Simulation summary

clean Si(001)-2×1, reaction PH2C(CH3)3(g) → PHC(CH3)3* + H* (dissociative adsorption) at neighbouring atoms of two dimers in one row (bare Si and bare Si), 2.36 nm² cell; transition-state theory on r2SCAN+rVV10 (remark: this method missed its lab check on barriers; the path was followed in a higher electronic state); log10 of the rate constant in s⁻¹ from the adsorbed state at 400 °C 9.7; log10 of the rate constant in s⁻¹ from the adsorbed state at 600 °C 10.4; log10 of the rate constant in s⁻¹ from the adsorbed state at 800 °C 10.9; log10 of the rate constant in s⁻¹ from the adsorbed state at 1000 °C 11.3